At the DFT-PBE level, W2CO [#9] (6 GPa) shows a lattice constant a of 5.719 Å, a lattice constant b of 9.974 Å, a lattice constant c of 5.888 Å, a density of 15.65 g/cm³, a mean distance to the nearest neighbour of 2.158 Å and a shortest distance from O to its first shell of neighbours of 2.163 Å.